First-principles data

When iron diffusion via vacancies in Al3Sc (Pm-3m, no. 221) (substitutional on the Al site, paired with an Al vacancy, chemical potentials limited by the elemental phases or spontaneous vacancy formation, competing compounds neglected) is calculated with RPBE on r²SCAN geometries (remark: the same calculation in r2SCAN missed its lab check; diffusion in real samples may be far faster), the activation energy for diffusion including vacancy formation in the aluminum-rich limit is 2.80 eV and the activation energy for diffusion including vacancy formation in the scandium-rich limit is 2.21 eV.
We ran GGA-PBEsol on the ledge along [010] on the (100)-oriented surface of NTi (Fm-3m, no. 225) (unreconstructed monolayer-high step modeled by a (501) vicinal slab with 10.5 Å terraces, site-averaged over Ti having 5 neighbors within a radius of 2.53 Å) and found that its displacement Δz from the ideal bulk site along the outward normal of the vicinal surface is -0.15 Å, its average change from bulk in the lengths of bonds to neighboring atoms is -1.8 % and its occupied d-band center relative to the Fermi level is -3.59 eV.
When fcc Cu Σ11 (113)[1-10] symmetric tilt grain boundary containing Zr solute (1 solute atom per 0.85 nm²) is calculated with GGA-PBEsol (remark: the same calculation in r2SCAN missed its lab check), the min E_seg vs. substitutional solute in bulk Cu (E_seg < 0: segregation favored) is -0.45 eV.
We ran r²SCAN-D4//ωB97X-D3(BJ) on the gas-phase ion-pair formation e⁻ + FeCpH(CO)2 → FeCp(CO)2⁺ + H⁻ + e⁻ (remark: not checked against measurements; the double hybrid and the other functionals disagree) and found that its thermochemical onset at 0 K is 9.42 eV.
We ran r²SCAN + SOC + Boltzmann transport with a constant relaxation time on La4Rh3 (I-43d) (r2SCAN structure) (remark: the same calculation in r2SCAN missed its lab check on Hall coefficients for a constant mean free path) and found that its ordinary RH (295 K, B → 0) is -0.097 ×10⁻¹⁰ m³/C.
We ran harmonic transition-state theory on optB88-vdW//rev-vdW-DF2 on the surface reaction CH3C(C)O* → CH3CC* + O* on the Si-terminated MnP-type RhSi(011) surface (axes b < a < c) (remark: the same calculation in rev-vdW-DF2 missed its lab check on barriers) and found that its log10 of the forward rate constant in s⁻¹ at 200 °C is -0.8, its log10 of the forward rate constant in s⁻¹ at 300 °C is 1.8, its log10 of the forward rate constant in s⁻¹ at 400 °C is 3.6 and its log10(k_rev/s⁻¹) at 300 °C, per site at unit coverages is 6.8.
When the gas-phase dissociative electron attachment e⁻ + Pt(CO)3(NH3) → Pt(CO)2(NH3)⁻ (as loosely held pieces) + CO is calculated with ωB97M-V//ωB97X-D3(BJ) (remark: not checked against measurements), the thermochemical onset at 0 K is 0.05 eV.
We ran ωB97M-V//ωB97X-D3(BJ) on the gas-phase dissociation MoO(NH2)⁻ → MoO⁻ + NH2 (remark: not checked against measurements; a ground state's spin is unsure) and found that its E_diss at 0 K is 3.77 eV.
We ran HSE06 on r²SCAN+rVV10 geometries on a 4-layer stack of WSi2N4 in AbBcBbA BcCaCcB AbBcBbA BcCaCcB stacking (registry given bottom first, anions in caps) (remark: not checked against measurements) and found that its change in average atomic-site electrostatic potential from layer 1 to layer 2 (numbered from the bottom up) is 127.7 mV, its change in average atomic-site electrostatic potential from layer 2 to layer 3 (numbered from the bottom up) is -123.4 mV and its change in average atomic-site electrostatic potential from layer 3 to layer 4 (numbered from the bottom up) is 120.1 mV.
We ran r²SCAN with semicore states on a Zn atom (bonded to 4 O at 1.92 to 2.05 Å) in amorphous gallium zinc oxide with an atomic Ga:Zn ratio of 1:5 (pristine, quenched model 2) (remark: such values missed their lab check; a learned potential made the glass) and found that its C_Q(⁶⁷Zn) is 22.4 MHz.
When an In atom (neighbours O at 2.09, 2.14, 2.16, 2.22 and 2.24 Å; nearest metal In at 3.30 Å; 4.43 Å from the defect) at an O vacancy (charge +1; the missing O was bonded to 1 In, 1 Ga and 1 Zn; nearest metals Zn at 1.7 Å, Ga at 1.9 Å, In at 2.7 Å, Zn at 3.3 Å and Zn at 3.3 Å) in amorphous In-Ga-Zn oxide (In:Ga:Zn = 5:1:6) is calculated with LAK on r²SCAN geometries (remark: a learned potential made the glass; it may ionize in a larger cell; this form is never the stable one in HSE06), the s-orbital spin population in the atom's PAW sphere is 0.003 electrons, the atomic p spin population (PAW sphere) is 0.001 electrons and the nd↑ − nd↓ in the atom's PAW sphere is 0.000 electrons.
When wz-AlN:Y (16.7 at.% of cations) with Y in unbroken [0001] columns (relaxed lattice, Al40Y8N48 simulation cell, single ferroelectric domain) is calculated with r²SCAN (remark: the same calculation in r2SCAN+rVV10 missed its lab check), the d33 is 7.2 pm/V, the d31 is -3.1 pm/V, the d15 is -3.7 pm/V and the d33,f (clamped film, along c) is 5.11 pm/V.
When a Ga atom (neighbours O at 1.81, 1.85, 1.90 and 1.92 Å; nearest metal In at 2.91 Å; 2.73 Å from the defect) at interstitial H (charge 0; as H on metal; nearest metals Zn at 1.8 Å, Zn at 2.4 Å, Ga at 2.7 Å, Ga at 2.8 Å and In at 3.3 Å) in amorphous In-Ga-Zn oxide (In:Ga:Zn = 1:3:6) is calculated with HSE06 on r²SCAN geometries (remark: a learned potential made the glass; the structure isn't a minimum in HSE06; this method's Ga and In couplings were 30 to 70% too small in two measured radicals; the isotropic part lacks core polarization; this form is never the stable one in HSE06), the A_iso(⁶⁹Ga) is -23.6 MHz, the ⁶⁹Ga principal hyperfine coupling (smallest in magnitude) is -23.2 MHz, the principal ⁶⁹Ga HFCC (middle in magnitude) is -23.6 MHz and the ⁶⁹Ga hyperfine principal value (largest in magnitude) is -24.0 MHz.
When an NbOI2-type monolayer of NbOBr2 (at +2% biaxial strain, relaxed from a polar start) is calculated with DFT-LDA (remark: not checked against measurements), the lattice constant along the metal-oxygen chain axis is 3.890 Å, the lattice constant along the halogen-bridged axis is 7.041 Å, the separation of the two outermost atomic planes is 4.11 Å, the metal dimerization (long minus short metal-metal distance across the halogen bridges) is 0.996 Å, the 2D in-plane polarisation is 142 pC/m and the effective charge per metal atom averaged over the polar displacement is 9.9 e.
When the gas-phase dissociative electron attachment e⁻ + InH2(tBu) → InH2⁻ + tBu is calculated with B2GP-PLYP-D3(BJ)//ωB97X-D3(BJ) (remark: not checked against measurements), the thermochemical onset at 0 K is 0.92 eV.
We ran rev-vdW-DF2 on the elementary step CH3CH(CH3)NCHCHNC(CH3)CH3* → CH3CH(CH3)NCHCHNC(CH2)CH3* + H* at the Al/Ni-terminated (110) surface of NiAl (remark: not checked against measurements) and found that its energy change of the surface reaction, each species adsorbed on its own is 0.19 eV.